Calculated properties

Calculations on InPb4Te5 in I4/mmm (-3% uniaxial strain along [100]) with r2SCAN yield a strain-induced change in total energy of 4.698 meV/atom and a uniaxial stress (+ tensile, − compressive) of -1.494 GPa. With PET-OMat-S (machine-learned potential), we obtain for Ge2 Ni1 Pt1 in Pmc2<sub>1</sub>, No. 26 (-1.6% equibiaxial strain in (001)) a strain-induced change in total energy of 3.118 meV/atom and a ⟨σ<sub>∥</sub>⟩ (tension positive) of -2.059 GPa. With r2SCAN, we obtain for NiPt in P-6m2 (+3.6% uniaxial strain along [0001], other dimensions held) (remark: doubtful) a strain-induced change in total energy of 18.75 meV/atom. Calculations on BaSb2 in P21/m (+1.5% biaxial strain in the (001) plane) with PET-OMat-S (machine-learned potential) yield a strain-induced change in total energy of 2.053 meV/atom and a ⟨σ<sub>∥</sub>⟩ (tension positive) of 0.592 GPa. Calculations on Bi2 Ge1 Sb2 Te7 in P-3m1, No. 164 (-1.2% equibiaxial strain in (0001)) with LDA yield a strain-induced change in total energy of 2.229 meV/atom and a ⟨σ<sub>∥</sub>⟩ (tension positive) of -0.959 GPa. With MACE-MPA-0 (machine-learned potential), we obtain for Cu1 Gd2 O4 in I4/mmm, No. 139 (-3% equibiaxial strain in (001)) a strain-induced change in total energy of 29.24 meV/atom and a ⟨σ<sub>∥</sub>⟩ (tension positive) of -12.50 GPa. With LDA, we obtain for Ga1 N2 Sc1 in P4/mmm, No. 123 (-0.8% [100] uniaxial strain) a strain-induced change in total energy of 0.813 meV/atom and a uniaxial stress (+ tensile, − compressive) of -3.199 GPa. With CHGNet 0.3.0 (machine-learned potential), we obtain for Ge1 O4 Sn1 in Cmmm, No. 65 (+1.5% [100] uniaxial strain) a strain-induced change in total energy of 2.193 meV/atom and a uniaxial stress (+ tensile, − compressive) of 4.063 GPa. With PBE+SOC, we obtain for cubic BaSnO<sub>3</sub> in Pm-3m, No. 221 (-1.5% [001] uniaxial strain) a strain-induced change in total energy of 2.475 meV/atom and a uniaxial stress (+ tensile, − compressive) of -3.523 GPa. With PET-OMAD-S (machine-learned potential), we obtain for N8 Nb1 Ti7 in C2/m, No. 12 (+1% [100] uniaxial strain) a strain-induced change in total energy of 0.908 meV/atom and a uniaxial stress (+ tensile, − compressive) of 3.042 GPa. With PBEsol, we obtain for Al1 In2 P2 Sb1 in Imm2, No. 44 (+0.75% equibiaxial strain in (100)) a strain-induced change in total energy of 1.131 meV/atom and a ⟨σ<sub>∥</sub>⟩ (tension positive) of 0.909 GPa. Calculations on Ge1 Pb2 Si5 in Cmm2, No. 35 (+0.8% [001] uniaxial strain) with PBE yield a strain-induced change in total energy of 0.360 meV/atom and a uniaxial stress (+ tensile, − compressive) of 0.580 GPa. With PET-OMat-S (machine-learned potential), we obtain for Hf3 Nb1 O8 in Pm-3m, No. 221 (-3% equibiaxial strain in (001)) a strain-induced change in total energy of 39.39 meV/atom and a ⟨σ<sub>∥</sub>⟩ (tension positive) of -20.10 GPa. With PET-OMAD-S (machine-learned potential), we obtain for Sn4S5Se3 in Cm (-3% biaxial strain in the (100) plane) a strain-induced change in total energy of 10.15 meV/atom and a ⟨σ<sub>∥</sub>⟩ (tension positive) of -2.431 GPa. With LDA, we obtain for stannite Cu<sub>2</sub>ZnGeSe<sub>4</sub> (under biaxial strain of +3% in the (001) plane, other dimensions fixed) a strain-induced change in total energy of 17.55 meV/atom and a ⟨σ<sub>∥</sub>⟩ (tension positive) of 4.305 GPa. Calculations on Al1 Ga1 Ni6 in P4/mmm, No. 123 (-1% equibiaxial strain in (001)) with PET-OMat-S (machine-learned potential) yield a strain-induced change in total energy of 1.484 meV/atom and a ⟨σ<sub>∥</sub>⟩ (tension positive) of -2.162 GPa. Calculations on C2 Si1 Ta1 in P6<sub>3</sub>mc, No. 186 (under biaxial strain of +3.6% in the (0001) plane, other dimensions fixed) with SevenNet-0 (machine-learned potential) (remark: doubtful: it relaxed to a cell whose proportions differ from the given one's by over 8%) yield a strain-induced change in total energy of 38.45 meV/atom and a ⟨σ<sub>∥</sub>⟩ (tension positive) of 13.38 GPa. With vdW-DF-C09, we obtain for SiSn in Pmma (-3.6% biaxial strain in the (100) plane) a strain-induced change in total energy of 28.06 meV/atom and a ⟨σ<sub>∥</sub>⟩ (tension positive) of -4.560 GPa. Calculations on Ge1 Si3 in Cmcm, No. 63 (+3% [001] uniaxial strain) with Tersoff (force field) yield a strain-induced change in total energy of 8.174 meV/atom and a uniaxial stress (+ tensile, − compressive) of 4.260 GPa. Calculations on Sc1 Zr3 in Pm-3m, No. 221 (+3.38% [110]/[001] shear strain) with vdW-DF-cx (remark: doubtful: it includes the strain energy of another functional's geometry) yield a strain-induced change in total energy of 3.602 meV/atom. Calculations on Cl6 Ti1 V1 in P-31m, No. 162 (-1.6% [0001] uniaxial strain) with PBE+D3(BJ) (remark: doubtful) yield a strain-induced change in total energy of 1.824 meV/atom. With SevenNet-0 (machine-learned potential), we obtain for Hf1 Nb1 O8 Ti2 in Pmmm, No. 47 (under biaxial strain of +2% in the (001) plane, other dimensions fixed) a strain-induced change in total energy of 14.47 meV/atom and a ⟨σ<sub>∥</sub>⟩ (tension positive) of 9.559 GPa. Calculations on H3 Li2 Na1 in P-3m1, No. 164 (-2% [11-20] uniaxial strain) with PBE yield a strain-induced change in total energy of 0.845 meV/atom and a uniaxial stress (+ tensile, − compressive) of -1.381 GPa. Calculations on Co2 O4 Pt1 Sn1 in C2/m, No. 12 (-0.8% equibiaxial strain in (001)) with PET-OMAD-S (machine-learned potential) yield a strain-induced change in total energy of 1.601 meV/atom and a ⟨σ<sub>∥</sub>⟩ (tension positive) of -2.984 GPa.